Simulation summary

Experiment gives ZnTe (F-43m) a surface energy of 0.56 J/m² ((110) face, fracture energy, fracture experiments). WC predicts that the (11-20) surface of hexagonal zinc telluride (space group P6_3mc, hexagonal) (8.7 Å film) (remark: doubtful: it includes the strain energy of another functional's geometry) has a surface formation energy of 0.3 J/m2. GGA-PBE predicts that a neutral missing indium atom (VIn) in NaSrIn3P4 (space group P-43m, cubic) (36-atom cell) has a mean radial displacement of the defect's first coordination shell (positive outward) of 0.689 Å and a largest displacement magnitude among host-lattice atoms of 0.831 Å. revTPSS gives In3P2As (space group P3m1, trigonal) a computed band-gap energy of 0.4 eV. GGA-PBEsol predicts that a titanium-on-niobium substitution (TiNb) in ordered K0.5Na0.5Ta0.5Nb0.5O3 (space group Pmmm, orthorhombic) (1 in 4) has a ΔE_sub of 1.4 eV. GGA-PBEsol predicts that NbTaTi2O8 (space group C2/m) has a magnetic moment per atom of 0.1 Bohr magnetons per atom. SevenNet-0 (machine-learned potential) gives HfSnO4 (space group Pmmm) a volume per atom of 13 Å3/atom. r²SCAN gives Pt3SiGe (space group Cmcm, orthorhombic) (remark: doubtful: it includes the strain energy of another functional's geometry) a formation energy per atom of -0.6 eV/atom. GGA-PBEsol gives a neutral Y vacancy in YVO4 (space group I41/amd) (36-atom cell) a total spin magnetic moment of the cell of 3 μB and a maximum site-projected spin moment of 0.277 μB. GGA-PBEsol predicts that the (110) surface of zincblende mercury sulfide (12.5 Å film) has a CBM depth below vacuum of 5.1 eV. revPBE predicts that a neutral missing germanium atom (VGe) (site 4 of 6) in SnSi5Ge6 (space group P3m1, trigonal) (36-atom cell, from the pure elements) (remark: doubtful: it includes the strain energy of another functional's geometry) has a formation energy E_f of 2.4 eV. GGA-PBE gives the (100) surface of Ni2CuSn (space group Ama2, orthorhombic) (4.2 Å film) a surface formation energy of 1.4 J/m2. r²SCAN gives the (0001) surface of alpha-quartz germanium dioxide (space group P3_221, trigonal) (11.3 Å film) a CBM depth below vacuum of 4.9 eV.